Computed values

Task: estimate the phonons at Γ and the response to a field (r2SCAN+rVV10) result for GaSb.
Answer: relative permittivity εr (static, AMSET input) 16.3 and effective polar optical phonon energy 29 meV

Q: What does phonons at Γ and the response to a field (r2SCAN) give for Ag2HgGeS4 in Pc?
A: The relative permittivity εr (static, AMSET input) is 12.8 and the effective polar optical phonon energy is 18 meV.

Task: estimate the phonons at Γ and the response to a field (r2SCAN) result for pyrochlore Y₂Hf₂O₇ in Fd3̄m, No. 227.
Answer: relative permittivity εr (static, AMSET input) 35.9 and effective polar optical phonon energy 64 meV

Task: estimate the phonons at Γ and the response to a field (r2SCAN) result for Zn₂Ge₂SbAs₃ in C2, No. 5.
Answer: relative permittivity εr (static, AMSET input) 16.8 and effective polar optical phonon energy 30 meV

Q: What does phonons at Γ and the response to a field (r2SCAN+rVV10) give for RbAs in P2₁2₁2₁, No. 19?
A: The relative permittivity εr (static, AMSET input) is 9.8 and the effective polar optical phonon energy is 12 meV.

Q: What does phonons at Γ and the response to a field (r2SCAN) give for ScAlCO in P63mc?
A: The relative permittivity εr (static, AMSET input) is 19.2 and the effective polar optical phonon energy is 77 meV.

Q: What does phonons at Γ and the response to a field (r2SCAN+rVV10) give for K₂ThS₃ in C2/m, No. 12 (temperature: 600, carriers: electrons, doping: 19)?
A: The relative permittivity εr (static, AMSET input) is 9.9 and the effective polar optical phonon energy is 34 meV.

Q: What does phonons at Γ and the response to a field (r2SCAN) give for Cu₂Al₂Te₃S in C2, No. 5?
A: The relative permittivity εr (static, AMSET input) is 9.9 and the effective polar optical phonon energy is 38 meV.

Q: What does phonons at Γ and the response to a field (r2SCAN+rVV10) give for KAlSb₄ in Pnma, No. 62?
A: The relative permittivity εr (static, AMSET input) is 13.0 and the effective polar optical phonon energy is 17 meV.

Q: What does phonons at Γ and the response to a field (r2SCAN) give for B1 CaPo?
A: The relative permittivity εr (static, AMSET input) is 12.7 and the effective polar optical phonon energy is 24 meV.

Task: estimate the phonons at Γ and the response to a field (r2SCAN) result for Mo2SbAs3O12 in Pm.
Answer: relative permittivity εr (static, AMSET input) 12.1 and effective polar optical phonon energy 73 meV

Q: What does phonons at Γ and the response to a field (r2SCAN) give for double perovskite Ba₂InTaO₆?
A: The relative permittivity εr (static, AMSET input) is 26.1 and the effective polar optical phonon energy is 62 meV.

Q: What does phonons at Γ and the response to a field (r2SCAN) give for LiGaSe₂ in Pna2₁, No. 33?
A: The relative permittivity εr (static, AMSET input) is 7.9 and the effective polar optical phonon energy is 36 meV.

Q: What does phonons at Γ and the response to a field (r2SCAN) give for Ge3AsP2 in C2/m?
A: The relative permittivity εr (static, AMSET input) is 10.6 and the effective polar optical phonon energy is 33 meV.

Q: What does phonons at Γ and the response to a field (r2SCAN+rVV10) give for chalcopyrite CuGaTe₂ in I4̄2d, No. 122 (temperature: 600, carriers: electrons, doping: 19)?
A: The relative permittivity εr (static, AMSET input) is 13.3 and the effective polar optical phonon energy is 25 meV.

Q: What does phonons at Γ and the response to a field (r2SCAN) give for CuGaSeS in I212121?
A: The relative permittivity εr (static, AMSET input) is 10.8 and the effective polar optical phonon energy is 35 meV.

Task: estimate the phonons at Γ and the response to a field (r2SCAN) result for chalcopyrite CuGaSe2 in I-42d.
Answer: relative permittivity εr (static, AMSET input) 12.0 and effective polar optical phonon energy 30 meV

Task: estimate the phonons at Γ and the response to a field (r2SCAN) result for Na2UTeO7 in Imma (temperature: 900, bands: hse06, carriers: electrons, doping: 19).
Answer: relative permittivity εr (static, AMSET input) 18.0 and effective polar optical phonon energy 40 meV

Task: estimate the phonons at Γ and the response to a field (r2SCAN+U) result for W₃TeO₁₂ in P1, No. 1.
Answer: relative permittivity εr (static, AMSET input) 30.8 and effective polar optical phonon energy 77 meV

Q: What does phonons at Γ and the response to a field (r2SCAN+rVV10) give for Sr₈P₅I in I4̄, No. 82?
A: The relative permittivity εr (static, AMSET input) is 17.2 and the effective polar optical phonon energy is 29 meV.

Task: estimate the phonons at Γ and the response to a field (r2SCAN+rVV10) result for MgTe in F-43m.
Answer: relative permittivity εr (static, AMSET input) 7.2 and effective polar optical phonon energy 36 meV

Task: estimate the phonons at Γ and the response to a field (r2SCAN) result for chalcopyrite LiInSe₂.
Answer: relative permittivity εr (static, AMSET input) 8.3 and effective polar optical phonon energy 28 meV

Task: estimate the phonons at Γ and the response to a field (r2SCAN+rVV10) result for MgSb₄Te₇ in P3̄m1, No. 164.
Answer: relative permittivity εr (static, AMSET input) 102.8 and effective polar optical phonon energy 18 meV

Q: What does phonons at Γ and the response to a field (r2SCAN+rVV10) give for AgCd₂AlSe₄ in I4̄2m, No. 121?
A: The relative permittivity εr (static, AMSET input) is 9.3 and the effective polar optical phonon energy is 25 meV.